We ran r2SCAN+rVV10 on orthorhombic antipolar ZrO2 (space group No. 61, Pbca) containing aluminum on 6.25% and tantalum on 6.25% of its cation sites (Zr28Al2Ta2O64 SQS supercell, one configuration, matched to the polar phase's (001) plane at +2% biaxial strain, own lowest-energy orientation) and found that its mean Bader net atomic charge on aluminum is 2.59 e, its mean Bader net atomic charge on zirconium is 2.69 e, its mean Bader net atomic charge on tantalum is 3.04 e and its mean Bader net atomic charge on oxygen is -1.35 e.